| crystal | space group | theory | avg. NN distance at the As site (5 neighbors) [Å] |
|---|---|---|---|
| TlAsP2S6 | P21 | HSE06 | 2.592 |